According to PBE, KRb3Pd6Te8 (C2) has a mean nearest-neighbour (NN) distance of rubidium for a coordination number of 15 of 3.991 Å and a mean nearest-neighbour (NN) distance of potassium for a coordination number of 15 of 3.960 Å.